First-principles data

N<sub>2</sub>SrZn<sub>2</sub> (#10), -0.8% uniaxial strain parallel to [100]; r2SCAN meta-GGA; first-shell Sr bond distance (max.): 3.412 Å; mean transverse normal strain: 0.229 %
SrRuO3 (Imma), +1.5% biaxial strain in the (001) plane; DFT (PBEsol); first-shell Sr bond distance (max.): 2.567 Å; ε<sub>zz</sub> (z normal to the (001) plane): -1.330 %
Ba<sub>2</sub>O<sub>9</sub>SrTi<sub>3</sub> (#65), 20 GPa; r2SCAN meta-GGA; first-shell Sr bond distance (max.): 2.726 Å; volume strain ε<sub>V</sub>: -8.585 %
HfO<sub>6</sub>RuSr<sub>2</sub> (#12), (001) biaxial strain, ε = +2%; DFT (PBE); first-shell Sr bond distance (max.): 3.114 Å; ε<sub>zz</sub> (z normal to the (001) plane): -1.758 %
ordered Ba<sub>0.5</sub>Sr<sub>0.5</sub>TiO<sub>3</sub> (#38), (001) biaxial strain, ε = +1%; DFT (PBEsol); first-shell Sr bond distance (max.): 2.892 Å; ε<sub>zz</sub> (z normal to the (001) plane): -0.557 %
OSe<sub>5</sub>Sr<sub>2</sub>Zr<sub>2</sub> (#38), 1.5 GPa; DFT (PBE); first-shell Sr bond distance (max.): 3.590 Å; volume strain ε<sub>V</sub>: -5.019 %
ordered Ba<sub>0.5</sub>Sr<sub>0.5</sub>ZrO<sub>3</sub> (#44), 8 GPa; r2SCAN meta-GGA; first-shell Sr bond distance (max.): 2.617 Å; volume strain ε<sub>V</sub>: -4.465 %
ordered Cs<sub>0.5</sub>Rb<sub>0.5</sub>SrCl<sub>3</sub> (#38), (001) biaxial strain, ε = +1%; r2SCAN meta-GGA; first-shell Sr bond distance (max.): 2.928 Å; ε<sub>zz</sub> (z normal to the (001) plane): -1.635 %